1. ordered Hf₀.₂₅Ti₀.₇₅As (#156): DFT-r2SCAN (remark: metallic, and in good metals electrons carry most of the heat) Pugh ratio (K/G) 1.64, longitudinal sound velocity 5.67 km/s, v_t 3.29 km/s, mean acoustic wave velocity 3.65 km/s, Debye characteristic temperature 415 K, κ_L,min 0.99 W/(m K)
2. Ni₄ZrHf₂Ge₂Si₂ (#71): DFT-r2SCAN (remark: metallic, and in good metals electrons carry most of the heat) Pugh ratio (K/G) 1.58, longitudinal sound velocity 5.94 km/s, v_t 3.48 km/s, mean acoustic wave velocity 3.86 km/s, Debye characteristic temperature 473 K, κ_L,min 1.2 W/(m K)
3. La2Rh3PdIn2 (P3m1): DFT-r2SCAN (remark: metallic, and in good metals electrons carry most of the heat) Pugh ratio (K/G) 2.84, longitudinal sound velocity 3.59 km/s, v_t 1.76 km/s, mean acoustic wave velocity 1.98 km/s, Debye characteristic temperature 212 K, κ_L,min 0.52 W/(m K)
4. MnSb2O6 (P321): r2SCAN+U Pugh ratio (K/G) 2.24, longitudinal sound velocity 6.44 km/s, v_t 3.41 km/s, mean acoustic wave velocity 3.81 km/s, Debye characteristic temperature 497 K, κ_L,min 1.4 W/(m K)
5. CrNiP (Pnma): DFT-r2SCAN (remark: metallic, and in good metals electrons carry most of the heat) Pugh ratio (K/G) 1.76, longitudinal sound velocity 6.76 km/s, v_t 3.85 km/s, mean acoustic wave velocity 4.28 km/s, Debye characteristic temperature 559 K, κ_L,min 1.5 W/(m K)
6. C₄H₁₀Bi (#14): r2SCAN+rVV10 Pugh ratio (K/G) 1.63, longitudinal sound velocity 2.44 km/s, v_t 1.42 km/s, mean acoustic wave velocity 1.57 km/s, Debye characteristic temperature 221 K, κ_L,min 0.65 W/(m K)
7. Zr₄CoN₂ (zirconium cobalt nitride) (#63): DFT-r2SCAN (remark: metallic, and in good metals electrons carry most of the heat) Pugh ratio (K/G) 1.59, longitudinal sound velocity 6.77 km/s, v_t 3.96 km/s, mean acoustic wave velocity 4.39 km/s, Debye characteristic temperature 530 K, κ_L,min 1.3 W/(m K)
8. MgHfNiIr intermetallic (#216): DFT-r2SCAN (remark: metallic, and in good metals electrons carry most of the heat) Pugh ratio (K/G) 3.39, longitudinal sound velocity 4.37 km/s, v_t 2.01 km/s, mean acoustic wave velocity 2.27 km/s, Debye characteristic temperature 271 K, κ_L,min 0.75 W/(m K)
9. Sc₂Te₃ (scandium telluride) (#148): r2SCAN+rVV10 Pugh ratio (K/G) 1.49, longitudinal sound velocity 3.90 km/s, v_t 2.32 km/s, mean acoustic wave velocity 2.57 km/s, Debye characteristic temperature 246 K, κ_L,min 0.49 W/(m K)
10. SnIn₅Sb₃Te (#1): r2SCAN+rVV10 Pugh ratio (K/G) 2.13, longitudinal sound velocity 3.51 km/s, v_t 1.89 km/s, mean acoustic wave velocity 2.11 km/s, Debye characteristic temperature 191 K, κ_L,min 0.38 W/(m K)
11. C₁₂H₁₃CdCl₂N₅ (#2): r2SCAN+rVV10 Pugh ratio (K/G) 2.33, longitudinal sound velocity 3.60 km/s, v_t 1.88 km/s, mean acoustic wave velocity 2.11 km/s, Debye characteristic temperature 286 K, κ_L,min 0.86 W/(m K)
12. LaScZn₂Al₂ intermetallic (#164): DFT-r2SCAN (remark: metallic, and in good metals electrons carry most of the heat) Pugh ratio (K/G) 1.31, longitudinal sound velocity 5.53 km/s, v_t 3.40 km/s, mean acoustic wave velocity 3.75 km/s, Debye characteristic temperature 406 K, κ_L,min 0.91 W/(m K)